Calculated properties

Q: What does r2SCAN+rVV10 give for Ga-doped anatase TiO2 with 2 Ga substituting for Ti and 1 oxygen vacancy per 8 formula units (space group C2/m, lowest-energy configuration sampled, fully relaxed at zero pressure) (remark: not checked against measurements; the anatase cell is probably only metastable)?
A: The effective coordination number of Ti is 5.4, the largest displacement of Ti from its ideal site is 0.35 Å and the largest displacement of O from its ideal site is 1.24 Å.

Task: estimate the r2SCAN+rVV10 result for the reaction Ru(tmm)(CO)3 → Ru(tmm)(CO)2* + CO (Ru(tmm)(CO)3 = tricarbonyl(trimethylenemethane)ruthenium) at a full inhibitor layer of 2,2,6,6-tetramethyl-3,5-heptanedione (enol) (bound by Hthd + NH2* → C11H19O2* + NH3; 1.7 per nm²), less one molecule per cell, on amorphous Si3N4 with 4.3 NH2 and 4.3 NH per nm² (1.16 nm² cell) (remark: one patch of a glass that a learned potential made; the reference layer relaxed to a lower form; the slab has a lower form).
Answer: reacting Ru-N distance at the transition state 2.89 Å and reacting Ru-C distance at the transition state 2.90 Å

Q: What does transition-state theory on r2SCAN+rVV10 give for tetrakis(dimethylamido)hafnium adsorbed on a full inhibitor layer of bis(dimethylamino)dimethylsilane (bound by SiMe2(NMe2)2 → SiC4H12N* + C2H6N*; 1.1 per nm²) on clean TiN(100) (1.78 nm² slab cell, gas phase at 10 Pa) (remark: not checked against measurements; with estimated vibrations)?
A: The log10 of the equilibrium fractional coverage by the intact molecule, ignoring reactions (250 °C) is -7.9.

Task: estimate the r2SCAN+rVV10//rev-vdW-DF2 result for the reaction SiF* → F* + Si* on Si-terminated tetragonal MoSi2(112) (remark: the same calculation in rev-vdW-DF2 missed its lab check; the surface itself rearranges).
Answer: activation barrier from the adsorbed reactant 0.89 eV

Task: estimate the r2SCAN-D4/SMD//B3LYP-D4 result for the aqueous cleavage of the Si-Br bond of SiH(SiH3)2-Br (a cluster model of silicon after a halogen's etch) by OH⁻ (3 further explicit waters, etchant at 1 mol/L, direct path with no adduct) (remark: this method missed its lab check; rough, as its top isn't a saddle).
Answer: Gibbs energy barrier at 25 °C (largest rise from the reactants or any minimum reached first) 35.3 kJ/mol and log10 of the Eyring rate per bond in s⁻¹ (25 °C, 1 mol/L of etchant) 6.6

Task: estimate the B2GP-PLYP-D3(BJ)//ωB97X-D3(BJ) result for the gas-phase dissociative ionization e⁻ + nPrCHO → nPr⁺ (rearranged) + HCO + 2 e⁻ (parent molecule: butanal) (remark: this method's mean absolute error is over its lab check's limit).
Answer: thermochemical threshold energy at 0 K 10.62 eV

Q: What does r2SCAN+rVV10 give for a 2-atom Ta cluster on bare RuO2(110) (lowest form found, including any reaction with the surface) (remark: this method missed its lab check; it reacts with the surface, and a lower structure may well be missing; the slab's magnetism may be an artefact)?
A: The binding energy per atom against isolated adatoms (positive if bound) is -0.34 eV, the energy per atom relative to the bulk metal is -3.31 eV and the binding energy per atom against free atoms (positive if bound) is 11.62 eV.

Task: estimate the RPBE-D3//r2SCAN+rVV10 result for Zr(NMe2)4 adsorbed on Si0.5Ge0.5(100), with OH on each dimer's Si and H on its Ge, on alternate sides of the row (molecular adsorption, coverage 0.82 nm⁻²) (remark: not checked against measurements; one random arrangement of the alloy; at best metastable, as a reacted form is lower in r2SCAN+rVV10).
Answer: adsorption energy (negative if bound) -0.94 eV

Q: What does RPBE ΔSCF on r2SCAN+rVV10 geometries give for an F atom (bonded to 2 Ru of the surface) of reacted hexafluorobutadiene (split into F (on Ru) and C4F5 (on O and Ru)) on Ru(0001), with a quarter layer of O in hcp hollows (2×2) (coverage 0.99 per nm²) (remark: not checked against measurements; other products may be lower)?
A: The core-level F 1s binding-energy shift (relative to F bonded to C in gaseous C4F6, 1.31 Å from its heavy neighbour, after adding the adsorbate-free surface's work function) is -6.64 eV.

Task: estimate the HSE06 + transition-state theory with r2SCAN prefactors result for H_O (one H on an O site) in amorphous In-Ga-Zn oxide with In:Ga:Zn = 3:2:1 (mean value over the sites) (remark: a learned potential made the glass; not checked against measurements; in r2SCAN it would probably ionise first at some sites).
Answer: log10 of the lowest-barrier hop's rate per second (charge +1, H moves among the metals, at 100 °C) -8.2, log10 of the lowest-barrier hop's rate per second (charge +1, H moves among the metals, at 250 °C) -2.1 and log10 of the lowest-barrier hop's rate per second (charge +1, H moves among the metals, at 400 °C) 1.0

Q: What does LAK on r2SCAN geometries give for an O atom (bonded to 1 In and 3 Zn; 2.61 Å from the defect) at an O vacancy holding two H (charge 0; as two H on metals; the missing O was bonded to 1 In, 1 Ga and 2 Zn; nearest metals Ga at 1.9 Å, Zn at 2.1 Å, Zn at 2.1 Å, In at 2.4 Å and Zn at 3.3 Å) in amorphous In-Ga-Zn-O (In:Ga:Zn = 2:1:3) (remark: such values missed their lab check; a learned potential made the glass)?
A: The quadrupole coupling C_Q of ¹⁷O is 1.50 MHz.

Task: estimate the DFT (LDA) result for BaSnO3 perovskite ((110) film at +2% biaxial strain, space group Ibam, pseudocubic axes a ≤ b) (remark: the same calculation in r2SCAN+rVV10 missed its lab check; r2SCAN+rVV10 missed a lab check of how strain shifts anatase's soft mode).
Answer: soft-mode frequency along a 111 cm-1, soft-mode frequency along b 111 cm-1 and soft-mode frequency along c 127 cm-1